Task: estimate the r²SCAN ΔSCF on r²SCAN+rVV10 geometries result for an O atom (in CHO2; bonded to C; accepting 2 H bonds from O) of reacted HCOOH (split into CHO2 (on Hf) and H (on O)) on surface-hydroxylated m-HfO₂(001) (7.6 OH_br/nm²) (surface concentration Γ = 0.95 nm⁻²) (remark: its lab check passed, but had no case like this; other products may be lower).
Answer: core-level O 1s binding energy (from the vacuum level of the adsorbate-free surface, calibrated to one measured line) 536.97 eV, core-level O 1s binding-energy shift (relative to the substrate's own line) 1.67 eV, initial-state part of the O 1s shift (relative to the substrate's own line) 0.32 eV and final-state (screening) part of the O 1s shift (relative to the substrate's own line) 1.35 eV

Task: estimate the r²SCAN result for the Hf(Al)-Si(Al) complex in theta-Al₂O₃ (ground-state configuration in each charge state) (remark: not checked against measurements).
Answer: relaxation volume (charge -2, Fermi level at the valence band top) 15.6 Å³, relaxation volume (charge -2, Fermi level at the conduction band bottom) 1.3 Å³, slope of the formation energy with tensile biaxial strain in the (001) plane (charge -2, Fermi level at the valence band top) -155 meV/% and slope of the formation energy with tensile strain under uniaxial stress along [100] (charge -2, Fermi level at the valence band top) -1 meV/%

Q: What does r²SCAN give for a Mn_Al substitutional defect at the Σ7 (321)[-111] symmetric tilt GB in NiAl (CsCl type) (solute on the Al site 0.5 Å away from the interface plane, boundary area of 0.92 nm² per solute atom) (remark: not checked against measurements)?
A: The segregation energy from a substitutional site in bulk NiAl (negative if bound) is -0.12 eV.

Task: estimate the HSE06 on r²SCAN geometries result for an H on metal at an O vacancy holding two H (charge 0) in amorphous ternary oxide containing gallium and zinc in a mole ratio of 5 to 1 (remark: such values missed their lab check, which had only other elements; a learned potential made the glass; some sites include a lasting rearrangement of the glass).
Answer: size of the quadrupole coupling C_Q of ²H (mean over the 4 sites where it's bonded to 1 Ga and 1 Zn) 0.078 MHz

Task: estimate the r²SCAN on r²SCAN+rVV10 geometries result for a W atom (bonded to O and 4 Cl, and to O of the surface) of intact adsorbed WOCl4 on Ir(111)-(2×2)-O (θ = 1/4, fcc sites) (surface concentration Γ = 0.98 nm⁻²) (remark: partly dissociated, with a bond stretched by over 18%; at best metastable, as a reacted form is lower; a bond of the surface opens).
Answer: Bader charge of W (ground state) 2.63 e, Bader charge of W (with the core hole, counting its charge) 2.30 e and adsorbate's gain of Bader electrons with the core hole (which overstates the charge transfer) 0.98

Task: estimate the r²SCAN+rVV10 result for single Zr atom on free-standing monolayer 1H-MoSe₂ with a single Mo vacancy (transition-state structure for through-plane migration across the sheet).
Answer: distance from the sheet's mid-plane 2.38 Å, Bader charge of Zr 1.77 e, Hirshfeld moment of Zr 0.12 μB, net spin moment 2 μB, shortest Zr-Se distance 2.44 Å and deformation energy of the sheet 1.11 eV

Task: estimate the DD-PBE0 on HSE06 geometries result for the F(O)-Ga(Hf) complex in ordered Hf₀.₅Zr₀.₅O₂ (No. 7) (polar orthorhombic phase, Hf and Zr in alternate (001) planes, charge +1, spin 1/2, on the O site with 2 Hf and 1 Zr at a mean 2.11 Å, about C1 symmetry, nucleus: Zr with 7 O at 2.02 to 2.37 Å, 2.37 Å from the atom with the most spin) (remark: a lower, rearranged state exists).
Answer: quadrupole coupling eQVzz/h of ⁹¹Zr -45.1 MHz and net spin on the atom (in its Voronoi cell) -0.009 electrons

Q: What does RPBE//rev-vdW-DF2 give for adsorbed SiHI₂ on NiSi(111) (mixed Ni/Si termination, CO precoverage 8.6 nm⁻²) (slab cell with a surface area of 1.16 nm²) (remark: the same calculation in rev-vdW-DF2 missed its lab check on clean surfaces; the layer rearranges into a higher form than its reference, and a lower one may exist)?
A: The formation energy (against HI(g), SiH4(g) and H2(g)) is 0.61 eV.

Task: estimate the PBEsol result for BaZrO₃ perovskite with 2 La on Ba sites and 1 barium vacancy per 8 f.u. (Pm-symmetry configuration, lowest in energy of those found, stress σ = 0) (remark: not checked against measurements).
Answer: lowest zone-center optical phonon (39-atom cell, no LO-TO splitting) 48 cm-1 and highest zone-center optical phonon (39-atom cell, no LO-TO splitting) 784 cm-1

Task: estimate the ωB97M-V/C-PCM//B3LYP-D4 result for H₃PO₄-promoted Si–O bond cleavage by water in the titanium silicate cluster SiF₃-OTi(OH)₃ in aqueous solution (3 additional explicit water molecules, 1 M etchant, associative pathway, not the lowest path found) (remark: this method missed its lab check; the metal has fewer neighbors than in many solids, so may react far more easily than its film; the metal may hold too few waters; forms with a further bridge, which can be much lower, were left out).
Answer: Gibbs energy barrier at 25 °C (largest rise from the reactants or any minimum reached first) 71.8 kJ/mol

Q: What does HSE06 ΔSCF on r²SCAN geometries give for Cr(La) in A-La₂O₃ (charge +3, atom: O with 1 Cr at 1.65 Å and 3 La at 2.76 to 3.23 Å, 1.6 Å from the defect) (remark: such values missed their lab check)?
A: The core-level O 1s binding-energy shift (relative to the same site in the perfect crystal) is 2.87 eV and the core-level O 1s binding-energy shift (relative to the mean over O's sites in the perfect crystal) is 3.00 eV.

Q: What does r²SCAN with a full core hole give for an O atom (neighbours Ga at 1.86 Å (which has 4 O), Ga at 1.87 Å (4 O), Ga at 1.89 Å (5 O)) in amorphous ternary oxide containing gallium and zinc in a mole ratio of 2 to 1 (non-defective cell, melt-quench realization 5, spectrum broadened by 1 eV, photon energies calibrated using the experimental ZnO peak) (remark: not checked against measurements; a learned potential made the glass)?
A: The peak cross-section of the O K-edge absorption (1st of 2 peaks) is 1.09 Mb and the peak cross-section of the O K-edge absorption (2nd of 2 peaks) is 1.07 Mb.